{"formula": "a-InGaZnO4 (6.9 OH/nm²)", "case": "band of the Ga-O stretch of O bonded to Ga and Si (mixed with the Si-O stretch of O bonded to Ga and Si; one mode per cell) at the reacting site before the step O-SiH3* + H2O → O-SiH2(OH)* + H2 (earlier: SiH3(NiPr2) binds at O-H and loses NiPr2 as HNiPr2), A_cell = 1.2 nm²", "xc": "GGA-PBEsol", "remark": "not checked against measurements; one small patch, and a learned potential made the glass; rough, from few k-points", "integrated IR absorption intensity per cell, summed over both in-plane polarisations [km/mol]": 44}
{"formula": "a-Ga-Zn-O (cation ratio Ga:Zn = 1:1)", "case": "Ga atom (neighbours O at 1.88, 1.88, 1.89 and 1.95 Å; nearest metal Zn at 3.02 Å; 2.27 Å from the defect) at an O vacancy (charge +2; the missing O was bonded to 1 Ga and 2 Zn; nearest metals Ga at 2.3 Å, Zn at 2.4 Å, Zn at 2.9 Å, Ga at 2.9 Å and Ga at 3.1 Å)", "xc": "HSE06 on r2SCAN geometries", "remark": "such values missed their lab check; a learned potential made the glass", "nuclear quadrupole coupling constant C_Q of ⁷¹Ga [MHz]": 59.3, "η (EFG)": 0.11}
{"formula": "shorted FeCAP made of (111)-oriented Pca21 Hf0.5Zr0.5O2 and Ru(0001) electrodes", "case": "6 cation planes, ordered alloy film, hcp Ru strained in-plane to the film, monodomain with abrupt interfaces, P from cubic fluorite, top electrode's first atomic layer swapped entirely for Ta, up-polarized (toward the top interface)", "xc": "r2SCAN+rVV10", "remark": "not checked against measurements; the film became distorted at an interface", "out-of-plane E-field in the film (negative if depolarizing) [MV/cm]": -3.7}
{"formula": "gallium phosphide (GaP)", "case": "phosphorus monovacancy neighboring magnesium on the gallium site, lowest-energy structure taken separately for each charge", "xc": "r²SCAN", "remark": "not checked against measurements", "(−1/−2) double acceptor level above the valence band [eV]": 1.35, "pressure coefficient of the energy separation from the VBM up to the (-1/-2) level [meV/GPa]": -17, "d[EC − ε(-1/-2)]/dP [meV/GPa]": -2}
{"formula": "initially clean W(110) surface with O at a coverage of 4.7 × 10¹⁴ cm⁻²", "case": "recoil ejection of W from the surface, kick along the outward normal to W, 10 W-W and 2 W-O bonds to the surface, 1.15 Å below the highest atom, 0.85 nm² cell at 0 K, one trajectory at 12.58 eV recoil", "xc": "r2SCAN molecular dynamics", "largest force drawing W back toward the surface [eV/Å]": 4.97, "height of the W atom above its initial position when the force peaks [Å]": 0.54, "angle between the flight direction and the surface normal as the W comes clear [deg]": 39, "parallel kinetic energy E∥ of W on clearing the surface [eV]": 0.25, "total kinetic energy of the slab atoms at the moment the W comes clear [eV]": 1.02, "maximum atomic displacement in the slab as the W atom clears the surface [Å]": 0.90}
{"formula": "bare Ge(100), with buckled dimers (p(2×2))", "case": "C atom (in C2H5; bonded to 2 H and C, and to Ge of the surface; one of 2 alike) of the adsorbed product of the step ZnEt* → Zn* + Et* (earlier: ZnEt2 dissociates at its bond to Et), coverage 0.78 per nm²", "xc": "PBEsol ΔSCF on r2SCAN+rVV10 geometries", "remark": "its lab check passed, but had no case like this; the product may have lower forms", "C 1s binding energy (referenced to the vacuum level of the adsorbate-free surface, calibrated to one measured line) [eV]": 288.74}
{"formula": "In2S3 bilayer (α-In2Se3 type) with the upper layer fourfold side up on the lower layer fourfold side down, sliding from AbBcA BaCcB to AbBcA CbAaC", "case": "biaxially strained by -2%, stacking written from the bottom layer up, anion sites capitalized", "xc": "rev-vdW-DF2", "remark": "not checked against measurements; a layer's own planes slip at some shifts, so it may keep its form only by symmetry", "γDW (shear, Frenkel-Kontorova) [eV/nm]": 0.674, "tensile domain wall energy γDW from the Frenkel-Kontorova model [eV/nm]": 1.253, "domain wall width w_tensile (FK model) [nm]": 6.49}
{"formula": "MgO2Zn", "sg": "#26", "case": "nickel in an interstitial position, ordered alloy, elemental reference states for all atomic chemical potentials", "xc": "rev-vdW-DF2 with HSE06 band edges", "remark": "a lower state may be missing; an unsure finite-size correction; not checked against measurements", "energy of defect formation with the Fermi level at the gap centre [eV]": 2.64, "most stable charge state with the Fermi level at midgap [e]": 2}
{"formula": "amorphous Si3N4 with 4.3 F and 4.3 NH per nm²", "case": "Al atom (bonded to 2 C and Cl, and to N of the surface) of intact adsorbed AlMe2Cl, coverage 0.86 per nm²", "xc": "r2SCAN on r2SCAN+rVV10 geometries", "remark": "one small patch, and a learned potential made the glass; the surface is metastable, as it has a lower form", "Q_Bader of Al (ground state) [e]": 2.32, "Q_Bader of Al (final state, incl. core-hole charge) [e]": 2.43, "core-hole-induced increase in the adsorbate's Bader electron count (overestimates CT)": 0.18}
{"formula": "gaseous Cr(CO)4(NH3)⁻", "case": "anion of: amminetetracarbonylchromium", "xc": "ωB97M-V//ωB97X-D3(BJ)", "ground-state spin multiplicity (2S + 1)": 2}
{"formula": "θ-alumina", "sg": "#12", "case": "oxygen monovacancy neighboring hafnium on the aluminum site, charge 0, spin 1/2, on the Al site with 6 O at a mean 1.93 Å and the O site with 3 Al at a mean 1.79 Å, about Cs symmetry, nucleus: Hf with 5 O at 2.07 to 2.27 Å, part of the defect and with the most spin", "xc": "HSE06", "remark": "hardly checked against measurements for such a metal; the orbital term is left out, and may be large; the isotropic part lacks core polarization", "¹⁷⁷Hf principal hyperfine coupling constant (smallest in magnitude) [MHz]": -7.22, "¹⁷⁷Hf principal hyperfine coupling constant (middle by magnitude) [MHz]": 31.4, "largest-magnitude principal value of the ¹⁷⁷Hf hyperfine tensor [MHz]": 55.8}
{"formula": "hydroxyl-covered β-Ga2O3(010) slab with 5.8 terminal and 5.8 bridging OH per nm² of surface", "case": "surface Ga atom (bonded to 5 O, and to N of the adsorbate; 1.7 Å below the adsorbate-free surface's top heavy atom) beside the adsorbed product of the step O-H* + Zr(NMe2)4 → O-Zr(NMe2)3* + HNMe2, adsorbed at an areal density of 0.73/nm²", "xc": "r2SCAN ΔSCF on r2SCAN+rVV10 geometries", "remark": "its lab check passed, but had no case like this; its calibration, in a metal, may not carry over; the product may have lower forms", "Ga 2p3/2 binding energy (referenced to the vacuum level of the adsorbate-free surface, calibrated to one measured line) [eV]": 1122.07}
{"formula": "CoCl on the Si-terminated (111) surface of CoSi2 precovered with 10.8 H/nm²", "case": "lateral cell area: 1.12 nm²", "xc": "rev-vdW-DF2", "remark": "this method missed its lab check on clean surfaces", "formation energy, ΔE_form, using solid Co, HCl gas and H2 gas as references [eV]": -1.15, "coverage-induced change in adsorption energy from the clean surface (positive if weaker) [eV]": 0.02}
{"formula": "hexagonal lanthanum oxide", "sg": "#164", "case": "yttrium on the lanthanum site neighboring silicon on the lanthanum site, charge 0, spin 1/2, about Cs symmetry, nucleus: La with 7 O at 2.37 to 2.75 Å, 7.0 Å from the atom with the most spin", "xc": "PBEsol on HSE06 geometries", "remark": "this charge is never the stable one", "Voronoi atomic spin population ρ [electrons]": 0.005}
{"formula": "interstitial H in amorphous In-Zn oxide (In:Zn = 1:5)", "case": "mean over sites", "xc": "HISS", "remark": "a learned potential made the glass; not checked against measurements; some of its traps are shallow in r2SCAN, and may ionise in a larger cell", "total energy of the O–H configuration with two electrons trapped nearby minus that of the hydride, both at charge -1 [eV]": 0.03}
{"formula": "rutile tin dioxide", "sg": "#136", "case": "cadmium on the tin site, charge -1, spin 1/2, about C2h symmetry, nucleus: Sn with 6 O at 2.01 to 2.08 Å, 3.63 Å from the atom with the most spin, mean of 4 alike", "xc": "PBEsol on HSE06 geometries", "Voronoi atomic spin population ρ [electrons]": 0.000}